DFT results

Crystal  Space group  Case  Method  Cell volume per atom [Å3/atom]
monoclinic Ti2Nb2MoN5  Cm  ε_biax = +2.4% in the (001) plane  PBEsol  10
orthorhombic CdZnSSe  Pmm2  [010] axis strained uniaxially by +1.2%  PBEsol  24
rhombohedral TiNbCSi  R3m  -  PBEsol  13
monoclinic Y2InN3  C2/m  -  PBEsol  14